First-principles data

- aqueous Ga–N oxidation reaction between Br2 and the GaCl2(H2O)–NH2 molecular cluster model of GaN, 3 extra explicit H2O, [etchant] = 1 M, multistep oxidation pathway: ωB97M-V/C-PCM//B3LYP-D4 (remark: this method missed its lab check; no saddle was found, so a constrained structure stands in for it; includes the metal's uptake of water; the metal may hold too few waters) ΔG of TS1 for N-Br bond formation at 25 °C with respect to the separate reactants 83.7 kJ mol⁻¹